Calculated properties

* am-Al2O3 with a surface OH concentration of 7.2 per nm², surface O atom (bonded to H and 2 Al; donating an H bond to Cl; 2.4 Å below the adsorbate-free surface's top heavy atom) beside reacted SiMe3Cl (split into C3H9Si (on O) and Cl (with no bond to the surface)), adsorbate coverage of 0.90 per nm²: r²SCAN on r²SCAN+rVV10 geometries (remark: one small patch, and a learned potential made the glass; the surface is metastable, as it has a lower form; other products may be lower) Bader charge on O in the ground state -1.53 e, q_Bader(O) with the core hole (hole charge included) -0.92 e
* amorphous SiO2 with 4.1 Si-CH3 groups/nm², O atom (in C5H2F6O2; bonded to H and C; donating an H bond to O) of reacted hexafluoroacetylacetone (enol) (turned into C6H5F6O2 (with CH3 from the slab, on Si)), adsorbate coverage of 0.69 per nm²: r²SCAN on r²SCAN+rVV10 geometries (remark: one small patch, and a learned potential made the glass; other products may be lower) Bader charge on O in the ground state -1.18 e, q_Bader(O) with the core hole (hole charge included) -0.74 e, extra electrons in the adsorbate's Bader volumes with the core hole relative to the ground state (overestimate of charge transfer) 0.14
* bare non-crystalline HfO2, surface O atom (bonded to 3 Hf; 2.7 Å below the surface's top heavy atom; one of 11 alike): r²SCAN on r²SCAN+rVV10 geometries (remark: one small patch, and a learned potential made the glass) Bader charge on O in the ground state -1.32 e, q_Bader(O) with the core hole (hole charge included) -0.79 e, max–min spread in initial-state O 1s chemical shifts among like atoms 0.83 eV
* InGaZnO4 (P2/m), complex of a W atom occupying an In lattice site and a Mg atom occupying a Zn lattice site (W_In–Mg_Zn), Ga and Zn ordered in rows, charge +3, on the In site with 6 O at 2.15 to 2.21 Å, atom: O with 1 W at 1.88 Å, 1 Mg at 2.09 Å and 1 In at 2.32 Å, 1.9 Å from the defect: r²SCAN ground-state Bader charge of O -1.22 e, change in O Bader charge relative to the perfect crystal 0.06 e
* clean monoclinic ZrO2(-111) surface, surface O atom (bonded to 3 Zr, and to Hf of the adsorbate; 0.2 Å below the adsorbate-free surface's top heavy atom) beside the adsorbed product of the step HfCl4 → HfCl3* + Cl*, adsorbate coverage of 0.75 per nm²: r²SCAN on r²SCAN+rVV10 geometries (remark: the product may have lower forms) Bader charge on O in the ground state -1.33 e, q_Bader(O) with the core hole (hole charge included) -0.82 e